Task: estimate the r2SCAN result for Ga6Sc in P4/nbm.
Answer: absorption of a small sphere in water (400 to 700 nm) 7.6 μm²/μm³ and absorption of a small sphere in water (700 to 1350 nm) 2.5 μm²/μm³

Task: estimate the r2SCAN+rVV10 result for SbSe2O6 in R3.
Answer: absorption of a small sphere in water (400 to 700 nm) 3.9 μm²/μm³ and absorption of a small sphere in water (700 to 1350 nm) 1.1 μm²/μm³